SrY2O4 in Fd-3m, interstitial H
functional: hybrid DFT (HSE06)
transition level above valence band (+1/-1): 3.77 eV
transition level below conduction band (+1/-1): 1.51 eV

bixbyite In2O3 in Ia-3, Mg replacing In adjacent to a missing In atom
functional: hybrid DFT (HSE06)
remark: the host may rearrange around Mg_In–v_In(+1)
transition level above valence band (+1/0): 0.71 eV
transition level below conduction band (+1/0): 1.90 eV